The (11-20) surface of VGe2 (space group P6222, #180) (8.7 Å thick) was studied in DFT (PBEsol), where its work function φ equals 4.3 eV.

The (11-20) surface of NiCo2Ru (space group R3m, #160) (7.6 Å thick) was studied in hybrid DFT (HSE06) (remark: doubtful: the run may have ended in a false, metastable or unconverged electronic or spin state), where its work function φ equals 4.2 eV.

Within hybrid DFT (HSE06), the (101) surface of ThAsS (space group P4/nmm, #129) (7.2 Å thick) is found to have a work function φ of 4.3 eV.

The (110) surface of Al5CuCo4 (space group P4/mmm, #123) (8.0 Å thick) was studied in r2SCAN+rVV10, where its work function φ equals 4.9 eV.

Within DFT (PBEsol), the (110) surface of AuSb (space group Fm-3m) (4.0 Å film) is found to have a work function φ of 4.4 eV.

A neutral Tl vacancy in a sheet of RuTlOCl4 (28-atom cell) was studied in DFT (PBEsol), where its work function φ equals 6.7 eV.

Within hybrid DFT (HSE06), the (0001) surface of WTa2 (space group P-3m1, #164) (8.5 Å thick) is found to have a work function φ of 3.8 eV.

Within r2SCAN+SOC, the (110) surface of PdAu2Sn4 (space group C2/m) (11.7 Å film) is found to have a work function φ of 4.4 eV.

Within HSEsol, the (100) surface of CuSn2 (space group Pnma) (8.0 Å film) is found to have a work function φ of 4.3 eV.

The (11-20) surface of Si4C3Sn (space group R3m, #160) (5.0 Å thick) was studied in DFT (r2SCAN), where its work function φ equals 5.0 eV.

An ultrathin sheet of MoZrTe4 (space group Cm, #8) (number of layers: 1) was studied in r2SCAN+rVV10, where its work function φ equals 5.4 eV.

Within HSE12s, the (010) surface of Sn2Au2Sb (space group Cmc21, #36) (12.6 Å thick) is found to have a work function φ of 4.4 eV.